Computed values

r²SCAN run on Zr₃AuC₂ in P6₃/mmc finished: cell volume per atom = 15.7 Å^3/atom
r²SCAN+U run on RaSm2Mn2O7 in I4/mmm finished: minimum manganese–oxygen bond distance d_min = 1.97 Å, minimum samarium–oxygen bond distance d_min = 2.23 Å, minimum radium–oxygen bond distance d_min = 2.78 Å
r²SCAN run on Ni₉Zn₂Ga in P4/mmm finished: ⟨ε2^inter⟩ (800–2500 nm) = 53
r²SCAN+rVV10 run on K₂BaThTe₄ in P2/m finished: electron effective mass along the b axis = 0.43 m_e, electron effective mass along [101] = 0.70 m_e, electron effective mass along [10−1] = 3.6 m_e